Relaxed structures from a DFT study of C on O's site next to C on O's site in HfO2 (Pca21); at a 4-fold site of O

They can include metastable forms, forms that only their symmetry keeps from distorting, and reference structures, such as a clean host or a free molecule. Many lattices were held, and may come from another functional. Learned potentials proposed many of the starting structures, and made any amorphous part.

A supercell with the defect (2 C, 32 Hf and 62 O atoms, charge +1, net moment 1 μB), relaxed in r2SCAN:
96
Lattice="10.4922 0 0 0 5.0301 10.1176 5.2461 -10.0602 0" pbc="T T T"
Hf 10.658 -8.895 0.003
Hf 8.046 -1.169 0.037
Hf 5.43 -8.855 0.071
Hf 2.784 -1.177 0.067
O 11.879 -5.225 1.208
O 4.012 -4.803 1.226
O 6.655 -5.197 1.254
O 9.276 -4.82 1.26
O 6.662 -0.172 1.269
O 4.037 0.206 1.264
O 9.289 0.201 1.296
O 1.426 -0.176 1.48
O 5.969 -7.852 1.814
O 11.186 -7.892 1.81
O 8.569 -7.186 1.797
O 13.813 -7.174 1.779
O 5.994 -2.841 1.781
O 11.193 -2.839 1.813
O 3.347 -2.162 1.855
O 8.596 -2.137 1.856
Hf 10.323 -6.193 2.502
Hf 5.069 -6.145 2.467
Hf 7.72 -3.856 2.535
Hf 12.933 -3.858 2.489
Hf 5.108 -1.149 2.493
Hf 7.699 1.204 2.534
Hf 10.307 -1.157 2.6
Hf 2.479 1.273 2.615
O 6.489 -5.238 3.782
O 11.707 -5.248 3.762
O 9.108 -4.858 3.794
O 3.858 -4.781 3.759
O 6.454 -0.19 3.798
O 3.829 0.139 3.793
O 9.028 0.21 3.829
O 14.969 -7.082 4.218
O 7.055 -7.865 4.346
O 12.395 -7.877 4.345
O 9.732 -7.253 4.288
O 4.704 -2.23 4.292
O 12.462 -2.97 4.37
O 7.215 -2.917 4.369
O 9.793 -2.183 4.358
C 11.613 -0.313 4.566
Hf 13.259 -6.138 5.005
Hf 8.046 -6.223 5.053
Hf 5.462 -3.932 5.066
Hf 10.66 -3.883 5.06
Hf 3.038 -1.386 5.072
Hf 8.012 -1.191 5.06
Hf 5.416 1.165 5.059
Hf 10.349 1.447 5.283
C 11.81 -0.202 5.858
O 11.882 -5.258 6.329
O 9.266 -4.861 6.327
O 14.496 -4.862 6.325
O 6.64 -0.216 6.332
O 4.066 0.141 6.33
O 6.642 -5.278 6.363
O 9.189 0.138 6.382
O 8.71 2.735 6.688
O 3.346 2.818 6.849
O 5.946 -2.909 6.886
O 11.191 -2.887 6.879
O 3.366 -2.21 6.939
O 8.551 -2.209 6.883
O 5.963 2.165 6.876
O 0.718 2.182 7.008
Hf 2.473 1.128 7.542
Hf 10.304 -6.211 7.607
Hf 7.692 -3.882 7.616
Hf 12.919 -3.89 7.608
Hf 5.121 -1.193 7.622
Hf 10.266 -1.231 7.6
Hf 7.681 1.165 7.587
Hf 15.561 -6.154 7.653
O 11.727 -0.21 8.738
O 3.859 0.192 8.829
O 11.705 -5.23 8.86
O 9.074 -4.854 8.866
O 14.322 -4.844 8.87
O 6.484 -0.184 8.859
O 9.096 0.2 8.864
O 6.458 -5.233 8.956
O 7.17 -2.857 9.407
O 12.411 -2.869 9.4
O 4.567 -2.158 9.44
O 9.785 -2.163 9.409
O 1.958 2.136 9.429
O 7.176 2.194 9.372
O 4.533 2.885 9.433
O 9.772 2.863 9.407
Hf 8.035 -1.151 10.113
Hf 13.287 -1.17 10.082
Hf 5.427 1.197 10.109
Hf 10.682 1.173 10.08

A supercell with the defect (2 C, 32 Hf and 62 O atoms, charge +1, net moment 1 μB), relaxed in HSE06:
96
Lattice="10.4922 0 0 0 5.0301 10.1176 5.2461 -10.0602 0" pbc="T T T"
Hf 10.659 -8.892 0.01
Hf 8.033 -6.184 0.004
Hf 5.427 -3.829 0.001
Hf 8.045 -1.175 0.042
Hf 5.428 -8.849 0.079
Hf 2.785 -1.18 0.071
O 11.893 -5.215 1.212
O 4.026 -4.816 1.232
O 6.667 -5.189 1.261
O 9.288 -4.832 1.266
O 6.674 -0.164 1.273
O 4.052 0.19 1.261
O 9.3 0.19 1.295
O 1.435 -0.168 1.491
O 11.195 -7.882 1.798
O 5.98 -7.84 1.801
O 8.582 -7.197 1.786
O 13.825 -7.188 1.767
O 6.004 -2.831 1.77
O 11.202 -2.831 1.801
O 3.357 -2.174 1.839
O 8.607 -2.149 1.843
Hf 5.071 -6.15 2.479
Hf 10.325 -6.197 2.512
Hf 7.722 -3.854 2.544
Hf 12.936 -3.854 2.497
Hf 5.11 -1.152 2.499
Hf 7.699 1.206 2.541
Hf 10.306 -1.165 2.6
Hf 2.483 1.281 2.619
O 6.477 -5.226 3.789
O 11.698 -5.24 3.769
O 9.097 -4.868 3.798
O 3.846 -4.794 3.764
O 6.442 -0.181 3.802
O 3.818 0.131 3.789
O 9.017 0.195 3.827
O 14.958 -7.098 4.211
O 7.051 -7.854 4.331
O 12.385 -7.868 4.332
O 9.723 -7.264 4.278
O 4.687 -2.24 4.283
O 9.786 -2.193 4.346
O 12.453 -2.957 4.355
O 7.205 -2.903 4.356
C 11.607 -0.307 4.579
Hf 13.259 -6.144 5.012
Hf 8.045 -6.227 5.061
Hf 5.461 -3.925 5.074
Hf 10.662 -3.876 5.068
Hf 3.033 -1.383 5.073
Hf 8.012 -1.193 5.066
Hf 5.415 1.168 5.067
Hf 10.345 1.449 5.297
C 11.819 -0.187 5.864
O 11.896 -5.245 6.333
O 9.28 -4.871 6.329
O 14.509 -4.874 6.327
O 6.648 -0.208 6.335
O 4.074 0.133 6.333
O 6.655 -5.263 6.368
O 9.194 0.133 6.388
O 8.719 2.72 6.676
O 3.355 2.808 6.837
O 5.956 -2.896 6.876
O 11.199 -2.876 6.87
O 3.376 -2.222 6.923
O 8.56 -2.218 6.87
O 5.973 2.175 6.865
O 0.729 2.199 6.992
Hf 10.306 -6.214 7.612
Hf 7.693 -3.875 7.623
Hf 12.92 -3.884 7.615
Hf 5.118 -1.195 7.626
Hf 10.263 -1.236 7.61
Hf 2.472 1.135 7.554
Hf 7.68 1.165 7.593
Hf 15.564 -6.154 7.661
O 11.713 -0.197 8.741
O 3.846 0.179 8.833
O 11.691 -5.219 8.863
O 9.061 -4.866 8.866
O 14.307 -4.859 8.87
O 6.472 -0.174 8.864
O 9.082 0.188 8.871
O 6.446 -5.222 8.962
O 12.402 -2.858 9.388
O 7.162 -2.846 9.397
O 4.558 -2.171 9.426
O 9.774 -2.176 9.396
O 1.948 2.146 9.417
O 7.167 2.203 9.362
O 4.524 2.872 9.419
O 9.764 2.85 9.393
Hf 13.289 -1.176 10.091
Hf 10.681 1.175 10.089

A supercell with the defect (2 C, 32 Hf and 62 O atoms, charge +1, net moment 1 μB), relaxed in PBEsol:
96
Lattice="10.4922 0 0 0 5.0301 10.1176 5.2461 -10.0602 0" pbc="T T T"
Hf 10.658 -8.896 0.002
Hf 8.048 -1.169 0.039
Hf 5.431 -8.855 0.07
Hf 2.785 -1.177 0.066
O 11.877 -5.227 1.212
O 4.008 -4.797 1.227
O 6.654 -5.197 1.256
O 9.275 -4.818 1.264
O 6.661 -0.172 1.274
O 4.036 0.209 1.27
O 9.289 0.204 1.303
O 1.426 -0.174 1.483
O 5.971 -7.851 1.813
O 11.186 -7.893 1.808
O 8.568 -7.185 1.795
O 13.813 -7.172 1.775
O 5.996 -2.841 1.777
O 11.193 -2.837 1.809
O 3.347 -2.159 1.856
O 8.598 -2.134 1.859
Hf 10.321 -6.193 2.498
Hf 5.067 -6.141 2.46
Hf 7.72 -3.856 2.533
Hf 12.929 -3.857 2.484
Hf 5.107 -1.147 2.491
Hf 7.699 1.205 2.533
Hf 10.312 -1.151 2.603
Hf 2.475 1.273 2.618
O 6.491 -5.242 3.785
O 11.707 -5.249 3.765
O 9.11 -4.856 3.799
O 3.86 -4.777 3.761
O 6.455 -0.191 3.803
O 3.827 0.138 3.799
O 9.028 0.212 3.837
O 14.969 -7.08 4.209
O 12.393 -7.876 4.342
O 9.728 -7.255 4.282
O 4.706 -2.23 4.289
O 7.05 -7.873 4.354
O 12.458 -2.97 4.368
O 7.217 -2.92 4.368
O 9.799 -2.177 4.363
C 11.604 -0.319 4.568
Hf 13.261 -6.136 5.001
Hf 8.047 -6.225 5.051
Hf 5.463 -3.935 5.064
Hf 10.661 -3.886 5.058
Hf 3.039 -1.389 5.072
Hf 8.014 -1.19 5.058
Hf 5.416 1.164 5.056
Hf 10.345 1.455 5.291
C 11.807 -0.2 5.868
O 11.88 -5.262 6.332
O 9.264 -4.861 6.332
O 14.492 -4.861 6.33
O 6.64 -0.217 6.335
O 4.066 0.141 6.333
O 6.64 -5.281 6.367
O 9.189 0.134 6.386
O 8.721 2.727 6.673
O 3.348 2.816 6.846
O 5.944 -2.912 6.883
O 11.193 -2.889 6.875
O 3.365 -2.207 6.941
O 8.551 -2.209 6.882
O 5.965 2.163 6.873
O 0.72 2.183 7.015
Hf 2.47 1.119 7.533
Hf 10.302 -6.212 7.606
Hf 7.691 -3.883 7.614
Hf 12.916 -3.893 7.607
Hf 5.121 -1.193 7.62
Hf 10.269 -1.231 7.596
Hf 7.68 1.164 7.583
Hf 15.561 -6.149 7.654
O 11.729 -0.212 8.744
O 3.861 0.194 8.831
O 11.706 -5.233 8.865
O 9.074 -4.853 8.871
O 14.323 -4.842 8.877
O 6.486 -0.184 8.862
O 9.099 0.202 8.867
O 6.459 -5.234 8.96
O 7.17 -2.857 9.404
O 12.41 -2.87 9.397
O 4.567 -2.155 9.439
O 9.785 -2.162 9.407
O 1.959 2.132 9.428
O 7.176 2.194 9.368
O 4.533 2.887 9.432
O 9.77 2.864 9.404
Hf 13.288 -1.168 10.078
Hf 8.037 -1.15 10.11
Hf 5.429 1.198 10.105
Hf 10.685 1.173 10.077

A supercell with the defect (2 C, 32 Hf and 62 O atoms, charge +1, net moment 1 μB), relaxed in RPBE:
96
Lattice="10.4922 0 0 0 5.0301 10.1176 5.2461 -10.0602 0" pbc="T T T"
Hf 8.049 -1.163 0.032
Hf 5.432 -8.861 0.061
Hf 2.783 -1.177 0.059
O 6.641 -5.212 1.243
O 11.861 -5.242 1.197
O 3.993 -4.784 1.214
O 9.26 -4.803 1.25
O 6.647 -0.184 1.263
O 4.017 0.226 1.266
O 9.276 0.217 1.294
O 1.415 -0.191 1.472
O 5.948 -7.877 1.843
O 11.169 -7.911 1.831
O 8.549 -7.17 1.814
O 13.794 -7.151 1.798
O 5.978 -2.86 1.799
O 11.177 -2.853 1.827
O 3.33 -2.143 1.88
O 8.58 -2.116 1.88
Hf 10.319 -6.19 2.487
Hf 5.066 -6.14 2.451
Hf 7.72 -3.858 2.524
Hf 12.927 -3.862 2.476
Hf 5.106 -1.147 2.484
Hf 7.699 1.204 2.524
Hf 10.315 -1.149 2.6
Hf 2.473 1.261 2.61
O 3.875 -4.759 3.749
O 6.507 -5.258 3.772
O 11.719 -5.262 3.751
O 9.124 -4.844 3.786
O 6.474 -0.203 3.79
O 3.837 0.147 3.795
O 9.053 0.232 3.827
O 14.993 -7.051 4.238
O 9.747 -7.238 4.303
O 4.732 -2.212 4.313
O 12.471 -2.987 4.386
O 7.236 -2.941 4.392
O 9.808 -2.165 4.377
O 1.821 2.164 4.375
O 7.17 2.168 4.367
C 11.616 -0.334 4.55
Hf 8.047 -6.223 5.043
Hf 13.26 -6.131 4.999
Hf 8.013 -1.188 5.049
Hf 5.419 1.161 5.049
Hf 5.465 -3.942 5.055
Hf 10.659 -3.889 5.05
Hf 3.041 -1.393 5.071
Hf 10.364 1.437 5.253
C 11.797 -0.231 5.856
O 11.862 -5.274 6.323
O 9.247 -4.846 6.322
O 14.478 -4.836 6.32
O 6.628 -0.229 6.324
O 4.052 0.154 6.322
O 6.625 -5.3 6.357
O 9.18 0.152 6.368
O 8.684 2.771 6.721
O 5.926 -2.93 6.905
O 11.179 -2.901 6.891
O 8.534 -2.188 6.903
O 5.942 2.147 6.894
O 3.328 2.834 6.869
O 3.342 -2.181 6.968
O 11.186 2.15 7.027
Hf 2.47 1.114 7.517
Hf 10.3 -6.209 7.6
Hf 15.556 -6.155 7.642
Hf 7.69 -3.886 7.607
Hf 12.917 -3.894 7.601
Hf 5.124 -1.19 7.614
Hf 10.275 -1.218 7.578
Hf 7.681 1.17 7.578
O 11.749 -0.229 8.728
O 3.877 0.212 8.819
O 6.473 -5.249 8.949
O 11.723 -5.247 8.854
O 9.089 -4.837 8.863
O 14.342 -4.823 8.869
O 6.502 -0.197 8.851
O 9.116 0.219 8.851
O 7.187 -2.875 9.427
O 12.428 -2.889 9.422
O 9.808 -2.14 9.424
O 1.975 2.117 9.443
O 7.192 2.178 9.39
O 9.788 2.885 9.43
O 4.587 -2.136 9.463
O 4.549 2.907 9.456
Hf 10.656 -3.866 10.112
Hf 13.288 -1.164 10.067
Hf 8.042 -1.148 10.099
Hf 5.429 1.195 10.096
Hf 10.685 1.172 10.066
